When Ge₂InSrZn in Imm2 is calculated with PBEsol, the room-temperature resistivity is 20.9 micro-ohm cm.

We ran GW (G0W0@HSE06) on CaGeS2 in Pm (on the lattice of CaGeSe2) and found that its calculated E_gap is 1.53 eV.

When CGeSn₆ in P3m1 (under biaxial strain of -1.2% in the (0001) plane) is calculated with GFN1-xTB (tight binding), the energy relative to the unstrained structure is 1.839 meV per atom and the mean biaxial stress (tension positive) is -0.852 GPa.

When Ba₂LaO₆Ta in C2/m is calculated with HSE06, the min. La–1NN distance is 2.382 Å and the longest La bond length in the first coordination shell is 2.391 Å.